Calculated properties

1. Ca2HfZrSb4 (space group P2/m): DFT-HSE06 volume per atom 28.0 A^3/atom
2. monoclinic ZnBe$_2$PbSe$_4$ (space group Pm): DFT-PBEsol E$_{form}$ -0.52 eV per atom
3. trigonal ordered Sn$_{0.125}$Ge$_{0.625}$Si$_{0.25}$ (space group P3m1): GFN1-xTB (tight binding) volume per atom 24.6 A^3/atom
4. tetragonal Cu$_2$BaS$_2$ (space group I4$_1$/amd), biaxial ε$_∥$ = -3%, (001) plane: DFT-r2SCAN ΔE vs. the undeformed cell 10.54 meV atom⁻¹, average in-plane stress (tensile positive) -2.410 GPa
5. trigonal VTiHfN$_3$ (space group P3m1), biaxial ε$_∥$ = +0.8%, (0001) plane: DFT-HSE06 volume per atom 9.9 A^3/atom
6. hexagonal gold(I) cyanide (AuCN) (space group P6mm): HSE06+D3(BJ) (remark: doubtful: it includes the strain energy of another functional's geometry) E$_{form}$ 0.47 eV per atom
7. rhombohedral RbCs$_2$SbF$_6$ (space group R3): DFT-PBEsol (remark: doubtful: two programs disagree under PBEsol) conduction-band effective mass 1.80 m0
8. Ca2PdSn3 (space group Cm): DFT-HSE06 (remark: doubtful: it includes the strain energy of another functional's geometry) E$_{form}$ -0.66 eV per atom